With PBEsol ΔSCF on r²SCAN+rVV10 geometries, we obtain for a surface Zn atom (bonded to 4 O; 1.1 Å below the adsorbate-free surface's top heavy atom) beside intact adsorbed MoF6 on amorphous InGaZnO4 bearing 6.9 OH groups per square nanometer (coverage 0.86 per nm²) (remark: its lab check passed, but had no case like this; one small patch, and a learned potential made the glass; the surface is metastable, as it has a lower form; its calibration, in a metal, may not carry over; at best metastable, as a reacted form is lower; a bond of the surface opens) a core-level Zn 2p3/2 binding energy (from the vacuum level of the adsorbate-free surface, calibrated to one measured line) of 1026.77 eV.
With HSE06 ΔSCF on r²SCAN+rVV10 geometries, we obtain for a surface Zn atom (bonded to 3 O, and to S of the adsorbate; 1.3 Å below the adsorbate-free surface's top heavy atom; one of 2 alike) beside the adsorbed product of the step OH* + EtSH → SEt* + H2O on hydroxylated wurtzite ZnO(0001) (5.6 bridging OH/nm²) (coverage 0.92 per nm²) (remark: its lab check passed, but had no case like this; the slab has an unscreened polarization field; the slab's own field lowers the top's lines by roughly 0.2 eV against the substrate's; its calibration, in a metal, may not carry over; the product may have lower forms) a core-level Zn 2p3/2 binding energy (from the vacuum level of the adsorbate-free surface, calibrated to one measured line) of 1024.47 eV.